V4SiB4 [Immm]
functional: r2SCAN
bulk modulus K: 261 GPa

MnCr5O16 [P2/m]
functional: r2SCAN+U
volume per atom: 13.3 Å³/atom

La3SbTe3 [C2]
functional: r2SCAN
volume per atom: 32.8 Å³/atom

Mn2V3O5 [Immm]
functional: r2SCAN+U
volume per atom: 10.4 Å³/atom

NaInPo2 [I-42d]
functional: r2SCAN+rVV10
net magnetization: 0.00 μB/atom

K2Zn3SiAs4 [C222]
functional: r2SCAN+rVV10
calculated energy band gap: 0.62 eV

NaBiO2 [C2/c]
functional: DD-r2SCANH with spin-orbit coupling
calculated energy band gap: 2.71 eV

lithium hexafluorosilicate [P312]
functional: DD-r2SCANH
difference between the lowest direct and fundamental band gaps (E_dir − Eg) in DD-r2SCANH: 0.13 eV

lithium cuprate [Immm]
functional: PBEsol
W (frontier d band): 1.13 eV
largest transfer integral within the frontier d-band manifold: 0.081 eV
dimensionality of the strong-hopping network: 3
energy spread of the frontier d-orbital levels: 0.00 eV

GdCrRuB6 [Imm2]
functional: r2SCAN
maximum magnetic moment on an individual atom: 6.98 μB
magnetization: 0.75 T
modulus of the electron spin polarization P(EF): 3 %

BaFeO2F [P4/mmm]
functional: r2SCAN
D_calc: 6.15 g/cm³
formation energy ΔEcp relative to the most competing phases: 127 meV per atom
cohesive energy Ec: 5.29 eV per atom

UIrGe [P-62m]
functional: r2SCAN
D_calc: 14.58 g/cm³
formation energy ΔEcp relative to the most competing phases: 34 meV per atom
cohesive energy Ec: 6.21 eV per atom
N(EF): 0.87 per eV per atom

Tl4HgTe3 [Iba2]
functional: HSE06
calculated energy band gap: 0.63 eV

Ba2Mn3Sb2Te2 [P-4m2]
functional: r2SCAN
formation enthalpy: -0.97 eV per atom

CsTlY2Te4 [P2/m]
functional: HSE06
calculated direct gap Eg^dir: 2.04 eV

CaMgSe2 [R-3m]
functional: r2SCAN
D_calc: 3.98 g/cm³
formation energy ΔEcp relative to the most competing phases: 27 meV per atom
cohesive energy Ec: 4.08 eV per atom

Na4Ba2O(PO4)2 [I4/mmm]
functional: HSE06
calculated direct gap Eg^dir: 4.84 eV

Sc5FeGe2 [I4/mcm]
functional: PBEsol
remark: the magnetic order is undecided
net magnetization: 0.01 μB/atom

HoTa4C5 [C2/m]
functional: PBE
shear modulus μ: 190.9 GPa
Young's modulus of elasticity: 465 GPa

cristobalite-type boron phosphate [I-4], start: r²SCAN
functional: G0W0 from r2SCAN
G0W0-corrected r2SCAN minimum direct band gap: 11.51 eV
minimum direct gap minus fundamental gap from G0W0 on top of r2SCAN: 0.26 eV

CaMn2N2 [I-4m2]
functional: r2SCAN
maximum magnetic moment on an individual atom: 2.79 μB
magnetization: 0.00 T
modulus of the electron spin polarization P(EF): 0.0 %
energy of the lowest non-ferromagnetic order relative to the ferromagnetic state: -306.2 meV per magnetic atom

Mn2OF2 [P-1]
functional: a test of r2SCAN+U's magnetic order (no splitting calculated)
average altermagnetic splitting ⟨ΔE⟩ from HSE06: 0.000 eV

MnCrO2(OH)2 [Fdd2]
functional: r2SCAN+U
net magnetization: 0.00 μB/atom

TmIr3B4 [P63/m]
functional: PBE
bulk modulus K: 254 GPa